Computed values

With DD-r2SCANH, we obtain for half-Heusler TiPtGe (space group F-43m, cubic) (strained +3.6% in shear between [001] and [110]) a calculated minimum direct band gap of 2.228 eV.